Calculated properties

With scalar-relativistic r2SCAN, we obtain for an isolated Mo⁰–In⁰ atom pair (minimum-energy electronic state among those found) an energy gap between the two lowest electronic configurations found at 0.35 Å of 0.19 eV, an energy gap between the two lowest electronic configurations found at 0.4 Å of 0.83 eV, an energy gap between the two lowest electronic configurations found at 0.45 Å of 0.86 eV, an energy gap between the two lowest electronic configurations found at 0.5 Å of 0.64 eV, an energy gap between the two lowest electronic configurations found at 0.6 Å of 0.94 eV and an energy gap between the two lowest electronic configurations found at 0.7 Å of 0.61 eV.

Calculations on an isolated pair of neutral Rb and Te atoms (lowest electronic state found) with scalar-relativistic r2SCAN yield an energy gap between the two lowest electronic configurations found at 1.1 Å of 0.81 eV, an energy gap between the two lowest electronic configurations found at 1.2 Å of 0.25 eV, an energy gap between the two lowest electronic configurations found at 1.3 Å of 0.29 eV, an energy gap between the two lowest electronic configurations found at 1.4 Å of 0.75 eV and an energy gap between the two lowest electronic configurations found at 2.6 Å of 0.46 eV.

Calculations on an isolated P⁰–Mn⁰ atom pair (minimum-energy electronic state among those found) with scalar-relativistic r2SCAN yield an energy gap between the two lowest electronic configurations found at 0.5 Å of 0.88 eV, an energy gap between the two lowest electronic configurations found at 0.8 Å of 0.35 eV, an energy gap between the two lowest electronic configurations found at 0.9 Å of 0.28 eV, an energy gap between the two lowest electronic configurations found at 1 Å of 0.08 eV, an energy gap between the two lowest electronic configurations found at 1.1 Å of 0.05 eV and an energy gap between the two lowest electronic configurations found at 1.2 Å of 0.09 eV.

With scalar-relativistic r2SCAN, we obtain for an isolated F⁰–Tl⁰ atom pair (minimum-energy electronic state among those found) an energy gap between the two lowest electronic configurations found at 0.25 Å of 0.64 eV, an energy gap between the two lowest electronic configurations found at 0.3 Å of 0.76 eV, an energy gap between the two lowest electronic configurations found at 0.35 Å of 0.59 eV, an energy gap between the two lowest electronic configurations found at 0.4 Å of 0.74 eV, an energy gap between the two lowest electronic configurations found at 0.6 Å of 0.85 eV and an energy gap between the two lowest electronic configurations found at 1 Å of 0.40 eV.

Calculations on an isolated N⁰–Nb⁰ atom pair (minimum-energy electronic state among those found) with scalar-relativistic r2SCAN yield an energy gap between the two lowest electronic configurations found at 1.2 Å of 0.34 eV, an energy gap between the two lowest electronic configurations found at 1.3 Å of 0.40 eV, an energy gap between the two lowest electronic configurations found at 1.4 Å of 0.46 eV and an energy gap between the two lowest electronic configurations found at 1.5 Å of 0.46 eV.

With scalar-relativistic r2SCAN, we obtain for an isolated pair of neutral Tc and Tl atoms (lowest electronic state found) an energy gap between the two lowest electronic configurations found at 0.4 Å of 0.99 eV, an energy gap between the two lowest electronic configurations found at 0.45 Å of 0.19 eV, an energy gap between the two lowest electronic configurations found at 0.5 Å of 0.08 eV, an energy gap between the two lowest electronic configurations found at 0.7 Å of 0.89 eV, an energy gap between the two lowest electronic configurations found at 0.8 Å of 0.60 eV and an energy gap between the two lowest electronic configurations found at 0.9 Å of 0.38 eV.

Calculations on an isolated Be⁰–Nb⁰ atom pair (minimum-energy electronic state among those found) with scalar-relativistic r2SCAN yield an energy gap between the two lowest electronic configurations found at 2 Å of 0.27 eV and an energy gap between the two lowest electronic configurations found at 2.2 Å of 0.03 eV.

With scalar-relativistic r2SCAN, we obtain for an isolated Ni⁰–Ta⁰ atom pair (minimum-energy electronic state among those found) an energy gap between the two lowest electronic configurations found at 1.6 Å of 0.18 eV, an energy gap between the two lowest electronic configurations found at 1.8 Å of 0.13 eV and an energy gap between the two lowest electronic configurations found at 2 Å of 0.12 eV.